Calculated properties

r2SCAN+SOC predicts that CsRbH2S2 (Pm) has a formation energy per atom of -0.9 eV atom⁻¹.

WC gives GaAl2BSb4 (Amm2) a formation energy per atom of 0.1 eV atom⁻¹.

WC predicts that ScZrSnN (P63mc) (remark: doubtful: it includes the strain energy of another functional's geometry) has a formation energy per atom of -1.4 eV atom⁻¹.

r2SCAN+SOC gives SnCd4Se5 (I-4) a formation energy per atom of -0.6 eV atom⁻¹.